Stillinger-Weber (force field) predicts that CdZn3SeSTe2 in No. 8 has a compression modulus of 68 GPa.

r²SCAN+rVV10 predicts that TaSiC2 in P63mc has a D(E) averaged from about 0.4 eV below to about 0.4 eV above EF of 0.321 states/eV per atom.

GGA-PBEsol gives Sn_In (next to 1 As and 3 P) in In2Ga4P5As in No. 1 (1/4 substitution) a length of lattice vector a of 4.016 Å, a cell parameter along the b axis of 6.510 Å, a lattice parameter c of 10.45 Å, an average of the 4 shortest interatomic distances from the doping site of 2.539 Å and an atomic volume change ΔΩ/Ω0 of 0.753 %.

r²SCAN predicts that rock-salt nickel(II) oxide (remark: not the ground state; doubtful) has a maximum site-projected spin moment of 1.686 μ_B. In the lab, it shows an ordered moment of 2 μB (for Ni, bulk).

GGA-PBE gives the TiTaW2(010) surface in No. 35 (slab thickness = 9.2 Å) a surface energy of 2.60 J m⁻².

r²SCAN gives a neutral Al vacancy (next to 4 As) in InAlSbAs in P3m1 (36-atom cell) an average outward displacement of the defect's nearest neighbors of 0.168 Å and a maximum change in position of a host atom of 0.287 Å.

r²SCAN predicts that V_Zn× in CuZnS2 in No. 115 (32-atom simulation cell, with respect to the elemental phases) has an E_f of 3.63 eV.

MS2 gives Cu_Ni (next to 4 Mn and 8 Ni) in Mn2PtNi5 in No. 123 (20% Cu doping) a D(E) averaged from about 0.4 eV below to about 0.4 eV above EF of 0.550 states/eV per atom, an electron spin polarization in an energy window around EF of -15.71 %, a total spin moment ms of the cell of 10.41 μ_B and a maximum site-projected spin moment of 3.618 μ_B.